DFT results

compound  space group  case  functional  remark  result
PrAsO4  I41/a  electrons  HSE06  -  S (600 K, doping 1e+18 cm⁻³) -715 μV/K; S (600 K, doping 1e+19 cm⁻³) -517 μV/K; S (600 K, doping 1e+20 cm⁻³) -325 μV/K; S (600 K, doping 1e+21 cm⁻³) -150 μV/K
KErO2  R-3m  mobile holes (h⁺)  HSE06  -  S (600 K, doping 1e+18 cm⁻³) 821 μV/K; S (600 K, doping 1e+19 cm⁻³) 622 μV/K; S (600 K, doping 1e+20 cm⁻³) 426 μV/K; S (600 K, doping 1e+21 cm⁻³) 239 μV/K
thenardite-type silver sulphate  -  electrons in the conduction band  HSE06 + spin-orbit coupling  -  S (600 K, doping 1e+18 cm⁻³) -489 μV/K; S (600 K, doping 1e+19 cm⁻³) -294 μV/K; S (600 K, doping 1e+20 cm⁻³) -121 μV/K
MgCu2-type BaPd2  -  mobile holes (h⁺)  r2SCAN + spin-orbit coupling  The undoped crystal's own electrons and holes change the coefficient by 10 μV/K or more up to 10²⁰ per cm³ at 300 K, up to 10²⁰ at 600 K and up to 10²¹ at 900 K, and the second set's often at heavier doping and lower temperature too. Those values, of which some even have their sign reversed, hang on the overlap, and on giving electrons and holes the same relaxation time. HSE06 gives these bands no gap  S (600 K, doping 1e+18 cm⁻³) -43 μV/K; S (600 K, doping 1e+19 cm⁻³) -42 μV/K; S (600 K, doping 1e+20 cm⁻³) -39 μV/K; S (600 K, doping 1e+21 cm⁻³) 13 μV/K
BiSc3S6  P2_1/m  mobile holes (h⁺)  r2SCAN + spin-orbit coupling  -  S (600 K, doping 1e+18 cm⁻³) 618 μV/K; S (600 K, doping 1e+19 cm⁻³) 420 μV/K; S (600 K, doping 1e+20 cm⁻³) 229 μV/K; S (600 K, doping 1e+21 cm⁻³) 81 μV/K
BaAuAs  P6_3/mmc  mobile holes (h⁺)  r2SCAN + spin-orbit coupling  The undoped crystal's own electrons and holes change the coefficient by 10 μV/K or more up to 10²⁰ per cm³ at 300 K, up to 10²⁰ at 600 K and up to 10²⁰ at 900 K, and the second set's often at heavier doping and lower temperature too. Those values, of which some even have their sign reversed, hang on the overlap, and on giving electrons and holes the same relaxation time. r2SCAN can close a real gap  S (600 K, doping 1e+18 cm⁻³) -8 μV/K; S (600 K, doping 1e+19 cm⁻³) -4 μV/K; S (600 K, doping 1e+20 cm⁻³) 18 μV/K; S (600 K, doping 1e+21 cm⁻³) 42 μV/K
SrTiN2  P4/nmm  mobile holes (h⁺)  HSE06 + spin-orbit coupling  -  S (600 K, doping 1e+18 cm⁻³) 722 μV/K; S (600 K, doping 1e+19 cm⁻³) 524 μV/K; S (600 K, doping 1e+20 cm⁻³) 329 μV/K; S (600 K, doping 1e+21 cm⁻³) 147 μV/K
CdBeTe2  Pmn2_1  electrons in the conduction band  r2SCAN + spin-orbit coupling  -  S (600 K, doping 1e+18 cm⁻³) -513 μV/K; S (600 K, doping 1e+19 cm⁻³) -318 μV/K; S (600 K, doping 1e+20 cm⁻³) -153 μV/K; S (600 K, doping 1e+21 cm⁻³) -79 μV/K